compound & space group & method & energy width ΔE of the hyperbolic window [eV] & average interband ε₂ between 800 and 2500 nm \\
\hline
Y$_{3}$Ni$_{4}$Zn$_{2}$ & C2/m & DFT (r2SCAN) & 0.00 & 39 \\
Ni$_{5}$SiBi & P4/mmm & DFT (r2SCAN) & 0.00 & 49 \\